DFT results

At the r2SCAN-D4//ωB97X-D3(BJ) level, the gas-phase reaction H2O + Si(CH3)(OSiH3)3 → CH4 + Si(OH)(OSiH3)3 (second reactant: a molecular model of a methyl; surface modeled: a low-k organosilicate) (remark: not checked against measurements) shows a ΔH_rxn at 298 K of -109.8 kJ mol⁻¹.